clean monoclinic ZrO2(-111) slab, surface O atom (bonded to 2 Zr, and to Br of the adsorbate; 0.1 Å above the adsorbate-free surface's top heavy atom) beside reacted Br2 (split into Br (on Zr) and Br (on O and Zr)), 0.75 nm⁻² coverage by r²SCAN+rVV10 (remark: other products may be lower) -> O–Zr bond length 2.26 Å, distance from surface O to the bonded Br atom of the adsorbate 1.85 Å